Simulation summary

Rb2KTlCl4 in P2/m / r²SCAN+rVV10 / electron mass (along b) 0.50 m_e / electron mass (at 14° from the normal to the ab plane) 0.67 m_e / electron mass (at 14° from a) 1.3 m_e
YMnO4 in I41/amd / HSE / sizes of the largest moments within atomic spheres (Mn) 1.55 μB
C₂₄H₁₂Cl₄N₄O₂S₈ in P1̄, #2 / r²SCAN+rVV10 / daylight through a 10 nm film 83 % / width of hyperbolic range 0.62 eV / mean interband ε2 from 800 to 2500 nm 0.76
Pd5BiAs in P4/mmm / r²SCAN / interband ε2 (0.5 eV) 44 / interband ε2 (0.75 eV) 26 / interband ε2 (1 eV) 21 / interband ε2 (1.25 eV) 26 / interband ε2 (1.5 eV) 29 / interband ε2 (2 eV) 22
rubidium barium uranium oxide (RbBaUO₄) in I4mm, #107 / r²SCAN+U / electrons per atom (filled shells, U 5f) 2.6 / band centre from the valence band top (filled shells, U 5f) -1.57 eV / electrons per atom (filled shells, O 2p) 4.8 / band centre from the valence band top (filled shells, O 2p) -2.87 eV
intermetallic Zr₄PdAg in Cmmm, #65 / r²SCAN / mean Bader charge (Pd) -1.47 e / mean Bader charge (Ag) -1.13 e
intermetallic Y₅Co₅Ga in Cmcm, #63 / r²SCAN / shear modulus 28.5 GPa / Young's modulus 76.3 GPa / Poisson ratio 0.34 / density 6.16 g/cm³ / hydrostatic bulk modulus 76.3 GPa / universal anisotropy index 0.22
Rb₃Lu(BO₃)₂ in P3̄m1, #164 / r²SCAN / hole mass (in the ab plane) 1.6 m_e
radium manganese nitride (Ra₃MnN₃) in P6₃/m, #176 / r²SCAN+rVV10 (remark: One compound that might be among its lowest competing phases, Ra8Mn3N9 (structure by analogy, space group P2_1/c, with 80 atoms in its primitive cell), went uncalculated, so the energy above the hull may be too low) / energy above hull 0.0 meV/atom
Hg₄TeSe₃ in Pmn2₁, #31 / r²SCAN+rVV10 / mean Bader basin volume (Hg) 27.9 Å³ / mean Bader basin volume (Te) 38.5 Å³ / mean Bader basin volume (Se) 31.0 Å³
Pb2YSbO6 in C2/m / r²SCAN / quadrupole coupling size (Sb) 62.1 MHz / highest NQR line (Sb) 18.5 MHz
manganese rhodium zinc germanide (MnRh₄Zn₂Ge) in P4/mmm, #123 / r²SCAN / magnetic moment 0.0 μB/atom
vanadium rhodium arsenide (VRhAs) in P6̄2m, #189 / r²SCAN / electrons per atom (filled shells, V 3d) 3.9 / band centre from the Fermi level (filled shells, V 3d) -1.65 eV / electrons per atom (filled shells, Rh 4d) 8.3 / band centre from the Fermi level (filled shells, Rh 4d) -3.18 eV / electrons per atom (filled shells, As 4s) 1.5 / band centre from the Fermi level (filled shells, As 4s) -12.64 eV
LaAsO₃ in R3m, #160 / r²SCAN / hole mass (in the ab plane) 9.4 m_e / hole mass (along c) 9.1 m_e
potassium tin fluoride (K₂SnF₈) in C2/m, #12 / HSE / computed least direct gap 6.16 eV / computed band gap with spin-orbit coupling 6.15 eV / computed least direct gap with spin-orbit coupling 6.16 eV
intermetallic Ca₈PdAu₂ in C2/m, #12 / r²SCAN / shear modulus 9.5 GPa / Young's modulus 25.6 GPa / Poisson ratio 0.35 / density 3.60 g/cm³ / hydrostatic bulk modulus 27.9 GPa / universal anisotropy index 2.4
CsMoSbO₆ in Ima2, #46 / r²SCAN / computed least direct gap 2.93 eV / computed band gap with spin-orbit coupling 2.87 eV
cerium palladium phosphide (CePdP) in P6₃/mmc, #194 / r²SCAN / permittivity at 633 nm (ε1) 7.6 / permittivity at 633 nm (ε2) 20
rubidium copper magnesium chloride (Rb₂CuMgCl₅) in Cmc2₁, #36 / r²SCAN+rVV10 shifted to the HSE06 gap / refractive index at 589 nm (along a) 1.70 / refractive index at 589 nm (along b) 1.68 / refractive index at 589 nm (along c) 1.68
LiBH₂ in Cm, #8 / r²SCAN / nearest neighbours (B–H) 1.25 Å / nearest neighbours (Li–H) 1.86 Å
IrPd5Zn6 in Cmmm / r²SCAN / nearest neighbours (Ir–Zn) 2.59 Å / nearest neighbours (Pd–Zn) 2.60 Å
C₂₈H₃₄N₄O₂ in P1̄, #2 / r²SCAN+rVV10 / nearest neighbours (H–N) 1.02 Å / nearest neighbours (C–H) 1.08 Å / nearest neighbours (C–O) 1.24 Å / nearest neighbours (C–N) 1.36 Å / nearest neighbours (C–C) 1.38 Å
lanthanum palladium silicide (La₃PdSi₃) in C2/m, #12 / r²SCAN / states at the Fermi level per eV per atom of its element (La 5d) 0.42 / states at the Fermi level per eV per atom of its element (La 4f) 0.040 / states at the Fermi level per eV per atom of its element (Pd 4d) 0.12 / states at the Fermi level per eV per atom of its element (Si 3p) 0.15
BiO(NO₃) in Pcca, #54 / r²SCAN+rVV10 shifted to the HSE06 gap / onset of direct absorption at 1 per μm 4.25 eV / computed onset above band gap 0.16 eV / onset of direct absorption at 10 per μm 4.52 eV / direct absorption at 589 nm 0.00 per μm / efficiency of an ideal solar cell 0.5 μm thick by direct absorption 0.0 %
cesium zirconium iodide (Cs₃Zr₂I₉) in P6₃/mmc, #194 / HSE / computed band gap 1.2 eV
tantalum iridium silicide (TaIrSi) in P2₁/m, #11 / r²SCAN / states at the Fermi level per eV per atom of its element (Ta 5d) 0.55 / states at the Fermi level per eV per atom of its element (Ir 5d) 0.26 / states at the Fermi level per eV per atom of its element (Si 3p) 0.060
CH₃ON₅ in Cc, #9 / r²SCAN+rVV10 / electron effective mass 4.80 m_e
C₈H₈K₂O₈Zn in C2/c, #15 / HSE / computed least direct gap 6.60 eV / computed band gap with spin-orbit coupling 6.55 eV
KCaNb₂O₆F in Imma, #74 / r²SCAN / electron density of states mass 0.88 m_e / effective density of conduction states at 300 K 2.1e+19 per cm³ / distance to the next conduction band 0.03 eV / hole mass 2.6 m_e / hole density of states mass 4.9 m_e / effective density of valence states at 300 K 2.7e+20 per cm³
TaVCoPt in Pmmm / r²SCAN / mean Bader charge (Ta) 1.08 e / mean Bader charge (V) 0.96 e / mean Bader charge (Co) -0.37 e / mean Bader charge (Pt) -1.67 e
Rb2NaFeOF5 in I4mm / r²SCAN+U / magnetic moment 0.0 μB/atom
RuIn3 in P42/mnm / r²SCAN / field gradient Vzz (Ru) 2.13 ×10²¹ V/m² / field gradient's asymmetry (Ru) 0.03 / quadrupole coupling size (Ru) 23.6 MHz / highest NQR line (Ru) 7.09 MHz